Simulation summary

crystal, case, method, remark, core-level Pt 4f binding-energy shift (relative to the mean line inside the electrode without the defect) [eV]
Pt(111)/a-HfO2/Pt(111), "Pt atom (bonded to 1 N at 1.96 Å, 7 Pt at 2.71 to 2.83 Å and 1 Hf at 3.50 Å; bonded to the added N; in the electrode's outer plane) at interstitial N (0.9 Å outside the electrode's outer plane) in a stack", LAK ΔSCF on r²SCAN geometries, "atoms' shifts narrowly missed their lab check; one small model of the interface; the stack has a lower, rebuilt form", 0.62